DFT results

* monoclinic K4SiO4 [P2_1/c, no. 14]: r²SCAN low-frequency dielectric constant 7
* tetragonal Sr2CuO5C [I4/m, no. 87]: r²SCAN and HSE06 frequency of the strongest IR mode 1492 cm^-1, IIR of the strongest band 1878 km/mol, sum of infrared (IR) band intensities 6139 km/mol, maximum polar-mode LO frequency ωLO 1580 cm^-1